DFT results

BiSbS3 in Cm, sheet, 1 layer; r2SCAN+D3(BJ) (remark: doubtful); ionization potential (IP) 6.5 eV
SnHgSe2 in Cm, sheet, 3 layers; HSE06@PBE; ionization potential (IP) 5.8 eV